compound & space group & case & method & La solution energy E$_{sol}$ [eV] & E$_{sol}$(La) at the solubility limit [eV] & V(cell with one La solute) − V(pristine cell) [Å3] \\
\hline
orthorhombic Ti$_{2}$TaC$_{3}$ (titanium tantalum carbide) & Pnma, #62 & dilute La impurity & DFT (r2SCAN) & 4.33 & 4.91 & 16.9 \\
rhombohedral Ti$_{2}$CN & R$\bar{3}$m, #166 & dilute La impurity & DFT (r2SCAN) & 3.97 & 5.15 & 18.1 \\
hexagonal Co$_{3}$Pd intermetallic & P6$_{3}$/mmc, #194 & dilute La impurity & DFT (r2SCAN) & 2.02 & 5.39 & 19.0 \\
tetragonal Ti$_{8}$N$_{5}$ (titanium nitride) & P$\bar{4}$m2, #115 & dilute La impurity & DFT (r2SCAN) & 2.99 & 2.99 & 13.2 \\
orthorhombic HfNbC (hafnium niobium carbide) & Pmn2$_{1}$, #31 & dilute La impurity & DFT (r2SCAN) & 2.95 & 2.95 & 8.9 \\
rhombohedral ScHfN$_{2}$ (scandium hafnium nitride) & R$\bar{3}$m, #166 & dilute La impurity & DFT (r2SCAN) & 0.03 & 1.88 & 13.4 \\